First-principles data

formula, space group, case, functional, remark, isotropic component of the aluminum-27 hyperfine interaction [MHz], axial part b of the aluminum-27 hyperfine interaction (A∥ = A_iso + 2b) [MHz]
α-Al2O3, R-3c, "Cr on Al's site, charge +1, spin 1, about C1 symmetry, nucleus: Al with 6 O at 1.85 to 1.96 Å, 3.26 Å from the atom with the most spin, mean of 2 alike", DD-PBE0 on HSE06 geometries, the isotropic part lacks core polarization, 3.79, 0.80